Compound & System & Functional & Remark & Result \\
\hline
adsorbate-free Cu(111) & surface Cu atom (bonded to 9 Cu, and to Cl of the adsorbate; level with the adsorbate-free surface's top heavy atom; one of 5 alike) beside the adsorbed product of the step WCl5 → WCl4* + Cl*, surface coverage 1.14 nm⁻² & r²SCAN ΔSCF on r²SCAN+rVV10 geometries & its lab check passed, but had no case like this; may be in another magnetic state; the product may have lower forms & Cu 2p3/2 binding energy (referenced to the Fermi level, calibrated to one measured line) 932.26 eV; Cu 2p3/2 chemical shift referenced to the substrate's own Cu 2p3/2 line -0.54 eV; Cu 2p3/2 XPS shift due to initial-state effects, measured from the substrate's own peak -0.36 eV; Cu 2p3/2 core-level shift from the substrate line (final-state part only) -0.18 eV \\
bare Cu2O(111) & surface Cu atom (bonded to O; 3.2 Å below the adsorbate-free surface's top heavy atom; one of 6 alike) beside reacted AlMe3 (split into CH3Al (on O), CH3 (on O) and CH3CuO (with CuO from the slab, with no bond to the surface)), coverage 0.81 per nm² & PBEsol ΔSCF on r²SCAN+rVV10 geometries & its lab check passed, but had no case like this; another termination may be more stable; the surface is metastable, as it has a lower form; includes a rearrangement of the slab; its calibration, in a metal, may not carry over; other products may be lower; less sure for a transition metal in a compound & binding energy E_b of the copper 2p3/2 level with respect to the vacuum level of the surface without adsorbates (calibrated to one measured line) 937.31 eV \\